crystal, symmetry, method, elastic Debye temperature θD [K]
Al3GaP3Sb, Amm2, HSE06, 433.6
Pd2Ag2Zn, I4/mmm, r²SCAN, 272.1
NaLiZnTe2, P3m1, r²SCAN, 208.2
Ti2Nb3N5, C2/m, PBEsol, 732.9
CoNi2Pt2Pd, I-4m2, PET-OMat-S (machine-learned potential), 327.9
NaLiMgTe2, Cm, HSE06, 202.5
IrAlO4, P2_1/c, MACE-MPA-0 (machine-learned potential), 505.2
BaPtNiAl5, Imm2, PBEsol, 372.8
La5GdPtMg2, Amm2, PET-OMat-S (machine-learned potential), 162.7
Sc3Ga4AlAs8, Pm, PET-OMat-S (machine-learned potential), 221.4
Mo2Zn, P-3m1, PBEsol, 367.0
Ag2CdGeSTe3, Ama2, PET-OMat-S (machine-learned potential), 165.7
ordered Sn0.6Si0.4, Imma, GFN1-xTB (tight binding), 227.0
La3Zn2Ga, Cmmm, PBEsol, 215.9
chalcopyrite ZnSiSb2, -, PBEsol, 274.8
ordered ZrSe1.75S0.25, R3m, PBEsol, 242.7